First-principles data

| Crystal | Space group | Case | Theory | Remark | CBM depth below vacuum [eV] |
|---|---|---|---|---|---|
| SnSSe | Cm | sheet, 2 layers | PBE+D3(BJ) | doubtful | 5.32 |